Task: estimate the DFT-PBEsol result for I substituting for Te in Nb5Te4 (space group I4/m) (1 in 12) (remark: doubtful: it relaxed to a cell whose proportions differ from the given one's by over 8%).
Answer: density of states within about 0.4 eV of the Fermi level 0.653 states/eV per atom

Q: What does DFT-PBEsol give for Ca₂Ni (space group Pnma)?
A: The density of states within about 0.4 eV of the Fermi level is 0.799 states/eV per atom, the shear modulus (Hill average) is 14.46 GPa, the Young's modulus (Hill average) is 36.68 GPa, the Poisson's ratio (Hill average) is 0.268, the longitudinal speed of sound in a polycrystal is 4.056 km/s and the transverse speed of sound in a polycrystal is 2.283 km/s.

Task: estimate the vdW-DF result for arsenic-site silicon (Si_As) in AsMgPt₅ (space group P4/mmm) (site fraction 1/4).
Answer: density of states within about 0.4 eV of the Fermi level 0.484 states/eV per atom

Q: What does MGGAC give for germanium-site arsenic (As_Ge) in GeSc₄Te₃ (space group Cmmm) (site fraction 1/4)?
A: The density of states within about 0.4 eV of the Fermi level is 0.499 states/eV per atom.

Task: estimate the vdW-DF-cx result for Mo₂S₄SeTe₃V₂ (space group Pm).
Answer: density of states within about 0.4 eV of the Fermi level 0.342 states/eV per atom, spin polarisation near the Fermi level -27.92 % and largest spin moment on one atom 0.775 μB

Task: estimate the HSE12s result for vanadium-site manganese (Mn_V) (site 2 of 3) in CrV₅ (space group Cmmm) (dopant: Mn, 10%).
Answer: density of states within about 0.4 eV of the Fermi level 0.693 states/eV per atom

Q: What does r2SCAN+SOC give for Au₇InSb₂Sn₂ (space group Fmmm)?
A: The density of states within about 0.4 eV of the Fermi level is 0.415 states/eV per atom.

Q: What does BEEF-vdW give for CoGaZr₄ (space group P4/mcc)?
A: The density of states within about 0.4 eV of the Fermi level is 1.291 states/eV per atom.

Task: estimate the r2SCAN+D3(BJ)-ATM result for Ag₂InSSe₂ (space group Cc).
Answer: density of states within about 0.4 eV of the Fermi level 0.522 states/eV per atom

Task: estimate the r2SCAN+SOC result for aluminum-site lead (Pb_Al) (next to 6 Al and 6 Ga) in ordered Ga₀.₄Al₀.₆ (space group R3̄m) (site fraction 1/21).
Answer: density of states within about 0.4 eV of the Fermi level 0.353 states/eV per atom

Task: estimate the r2SCAN+rVV10 result for CuNiRu₂ (space group P4/mmm).
Answer: density of states within about 0.4 eV of the Fermi level 1.161 states/eV per atom

Q: What does DFT-PBEsol give for La8Ga6AlTl (space group Fmm2)?
A: The density of states within about 0.4 eV of the Fermi level is 1.120 states/eV per atom and the energy of mixing from La4Ga3Al and La4Ga3Tl in the Pmm2 structure is 1.301 meV/atom.